Computed values

With HSE06 ΔSCF on r2SCAN+rVV10 geometries, we obtain for a Sn atom (in C6H18N3Sn; bonded to 3 N, and to O of the surface) of the adsorbed product of the step O-H* + Sn(NMe2)4 → O-Sn(NMe2)3* + HNMe2 on Ge(100)-(2×1) with every dimer capped by one OH and one H, the OH groups aligned on one side of the row (surface coverage 0.78 nm⁻²) (remark: not checked against measurements; the product may have lower forms; less sure, as electrons probably drifted into a level that the hole pulls down) a core-level Sn 3d5/2 binding-energy shift (relative to Sn bonded to 4 N in gaseous Sn(NMe2)4) of -0.28 eV.